## Nb3W4Mo (space group P4/mmm)
GGA-PBEsol results
electronic density of states near the Fermi level (within about 0.4 eV): 0.510 states/eV per atom

## Ba5As2 (space group P-1), V(As) (q = 0), 28 atoms per supercell
GGA-PBEsol results
electronic density of states near the Fermi level (within about 0.4 eV): 1.060 states/eV per atom

## MoW2NbTe8 (space group Pmm2)
sX-LDA results
remark: doubtful: the average over energy may be far from the value at the Fermi level itself, and can even change the other way
electronic density of states near the Fermi level (within about 0.4 eV): 0.285 states/eV per atom

## Hf3Y5As8 (space group R-3m), P(As) (next to 3 Hf and 3 Y), sublattice concentration 1/16
TM results
electronic density of states near the Fermi level (within about 0.4 eV): 0.311 states/eV per atom